According to LDA, monoclinic (P21/c) Hf0.5Zr0.5O2 with Sc on 6.25% of the cation sites and compensating vacancies on 1.56% of the O sites (clamped to the polar phase's (111) plane at +2% biaxial strain, in its own lowest orientation, one quasi-random Hf15Zr15Sc2O63 cell) (remark: not checked against measurements) has a film energy relative to the polar orthorhombic phase (Pca2_1) film of -10.8 meV per formula unit.
At the rev-vdW-DF2 level, CH2 on Al-terminated RuAl(100) shows a nearest-neighbour C_ads–Al_surf distance of 2.03 Å and a d_C–H of the adsorbed species of 1.11 Å.